DFT-PBEsol run on Bi1 In2 Sb1 Se4 in C2/m finished: density = 6.836 g/cm³, mean distance to the nearest neighbour = 2.947 Å, lattice constant a = 14.19 Å, lattice constant b = 4.192 Å, lattice constant c = 7.260 Å, β of the conventional cell = 99.79 °
DFT-r2SCAN run on AlGaN2 in P-4m2, 2 + 2 superlattice finished: density = 4.753 g/cm³, mean distance to the nearest neighbour = 1.912 Å, lattice constant a = 3.138 Å, lattice constant c = 8.850 Å, mean distance from Al to its 4 nearest neighbours = 1.897 Å, mean distance from Ga to its 4 nearest neighbours = 1.943 Å
DFT-r2SCAN run on N2 Ta1 W1 in P-6m2 finished: density = 15.49 g/cm³, mean distance to the nearest neighbour = 2.206 Å, lattice constant a = 2.902 Å, lattice constant c = 5.772 Å, mean distance from W to its 6 nearest neighbours = 2.200 Å
DFT-PBEsol run on MgCuO2 in P-6m2 finished: density = 4.609 g/cm³, mean distance to the nearest neighbour = 2.015 Å, lattice constant a = 3.490 Å, lattice constant c = 4.095 Å, mean distance from Cu to its 5 nearest neighbours = 2.028 Å
DFT-PBEsol run on MgCdO2 in P4/mmm finished: density = 6.043 g/cm³, mean distance to the nearest neighbour = 2.262 Å, lattice constant a = 3.201 Å, lattice constant c = 4.525 Å, mean distance from Mg to its 6 nearest neighbours = 2.263 Å
DFT-PBE run on Cd1 Te2 Zn1 in P3m1, 4 + 4 superlattice finished: density = 5.470 g/cm³, mean distance to the nearest neighbour = 2.749 Å, lattice constant a = 4.510 Å, lattice constant c = 29.85 Å, mean distance from Zn to its 4 nearest neighbours = 2.723 Å, mean distance from Cd to its 4 nearest neighbours = 2.829 Å
DFT-PBEsol run on Al1 Cd2 Cu2 In1 Mn2 in P4mm, 1 + 1 superlattice finished: density = 8.215 g/cm³, mean distance to the nearest neighbour = 2.691 Å, lattice constant a = 2.912 Å, lattice constant c = 14.39 Å, mean distance from Al to its 12 nearest neighbours = 2.674 Å, mean distance from In to its 12 nearest neighbours = 2.830 Å
DFT-r2SCAN run on A15 Mo3Al in Pm-3n finished: density = 8.624 g/cm³, mean distance to the nearest neighbour = 2.548 Å, lattice constant a = 4.949 Å, mean distance from Al to its 12 nearest neighbours = 2.767 Å [expt.: density = 8.619 g/cm³ (X-ray), a = 4.95 Å (A15)]
DFT-PBEsol run on Hf1 Pd2 Sn2 Zr1 in P-4m2, 2 + 2 superlattice finished: density = 9.592 g/cm³, mean distance to the nearest neighbour = 2.721 Å, lattice constant a = 4.450 Å, lattice constant c = 12.59 Å, mean distance from Zr to its 4 nearest neighbours = 2.733 Å, mean distance from Hf to its 4 nearest neighbours = 2.718 Å
DFT-PBE run on Ba1 O6 Ru1 Sr1 Ti1 in P4/mmm, 2 + 2 superlattice finished: density = 6.140 g/cm³, mean distance to the nearest neighbour = 2.146 Å, lattice constant a = 3.983 Å, lattice constant c = 16.02 Å, mean distance from Sr to its 12 nearest neighbours = 2.794 Å, mean distance from Ba to its 12 nearest neighbours = 2.850 Å
PBE+D3(BJ) run on Hf1 Se1 Te3 Zr1 in P3m1, 1 + 1 superlattice finished: density = 7.386 g/cm³, mean distance to the nearest neighbour = 2.811 Å, lattice constant a = 3.827 Å, lattice constant c = 12.96 Å, mean distance from Zr to its 6 nearest neighbours = 2.883 Å, mean distance from Hf to its 6 nearest neighbours = 2.775 Å
PBE+D3(BJ) run on MoTaSe4 in P-6m2 finished: density = 8.006 g/cm³, mean distance to the nearest neighbour = 2.560 Å, lattice constant a = 3.352 Å, lattice constant c = 12.64 Å, mean distance from Se to its 3 nearest neighbours = 2.560 Å
DFT-PBEsol run on As1 Mg3 Sb1 in P2/c, 2 + 2 superlattice finished: density = 3.819 g/cm³, mean distance to the nearest neighbour = 2.704 Å, lattice constant a = 6.952 Å, lattice constant b = 8.835 Å, lattice constant c = 7.633 Å, β of the conventional cell = 90.36 °
DFT-PBE run on As4 Bi1 Ga6 Sb1 in Pmn2_1, 2 + 2 superlattice finished: density = 5.517 g/cm³, mean distance to the nearest neighbour = 2.548 Å, lattice constant a = 4.207 Å, lattice constant b = 8.427 Å, lattice constant c = 17.81 Å, mean distance from Bi to its 4 nearest neighbours = 2.711 Å
DFT-PBEsol run on MgZnO2 in P-4m2, 4 + 4 superlattice finished: density = 4.251 g/cm³, mean distance to the nearest neighbour = 1.975 Å, lattice constant a = 3.234 Å, lattice constant c = 18.18 Å, mean distance from Zn to its 4 nearest neighbours = 1.973 Å, mean distance from Mg to its 4 nearest neighbours = 1.979 Å
DFT-r2SCAN run on MgAu3 in P63/mmc finished: density = 14.76 g/cm³, mean distance to the nearest neighbour = 2.872 Å, lattice constant a = 5.785 Å, lattice constant c = 4.775 Å, mean distance from Mg to its 12 nearest neighbours = 2.899 Å
DFT-PBE run on CuGaSeS in I212121, 3 + 3 superlattice finished: density = 4.863 g/cm³, mean distance to the nearest neighbour = 2.363 Å, lattice constant a = 5.516 Å, lattice constant b = 5.528 Å, lattice constant c = 32.83 Å, mean distance from Se to its 4 nearest neighbours = 2.436 Å
DFT-PBE run on Mo1 Re1 W6 in Pmmm, 2 + 2 superlattice finished: density = 17.79 g/cm³, mean distance to the nearest neighbour = 2.598 Å, lattice constant a = 5.058 Å, lattice constant b = 5.059 Å, lattice constant c = 10.10 Å, mean distance from Mo to its 14 nearest neighbours = 2.937 Å
DFT-r2SCAN run on Nb1 Re1 W1 in Cmmm, 1 + 1 superlattice finished: density = 15.89 g/cm³, mean distance to the nearest neighbour = 2.719 Å, lattice constant a = 4.517 Å, lattice constant b = 13.50 Å, lattice constant c = 3.173 Å, mean distance from W to its 8 nearest neighbours = 2.763 Å
DFT-PBEsol run on TaNbPb2S4 in P-3m1, 2 + 2 superlattice finished: density = 7.981 g/cm³, mean distance to the nearest neighbour = 2.565 Å, lattice constant a = 3.328 Å, lattice constant c = 35.41 Å, mean distance from Ta to its 6 nearest neighbours = 2.461 Å, mean distance from Nb to its 6 nearest neighbours = 2.462 Å
DFT-PBEsol run on Ge1 Hg2 N4 Si1 in P3m1, 1 + 1 superlattice finished: density = 8.925 g/cm³, mean distance to the nearest neighbour = 1.897 Å, lattice constant a = 3.181 Å, lattice constant c = 11.85 Å, mean distance from Si to its nearest neighbour = 1.637 Å
DFT-PBE run on SiGe in I-4m2, 3 + 3 superlattice finished: density = 3.807 g/cm³, mean distance to the nearest neighbour = 2.413 Å, lattice constant a = 3.964 Å, lattice constant c = 16.77 Å, mean distance from Si to its 4 nearest neighbours = 2.401 Å, mean distance from Ge to its 4 nearest neighbours = 2.450 Å
DFT-PBE run on FeCoNi in Pmm2, 1 + 1 superlattice finished: density = 8.619 g/cm³, mean distance to the nearest neighbour = 2.466 Å, lattice constant a = 2.468 Å, lattice constant b = 12.32 Å, lattice constant c = 4.398 Å, mean distance from Co to its 12 nearest neighbours = 2.504 Å
DFT-PBEsol run on B1 C1 Hf1 Ti1 in Pc, 2 + 2 superlattice finished: density = 9.478 g/cm³, mean distance to the nearest neighbour = 2.007 Å, lattice constant a = 5.932 Å, lattice constant b = 4.797 Å, lattice constant c = 6.137 Å, β of the conventional cell = 90.03 °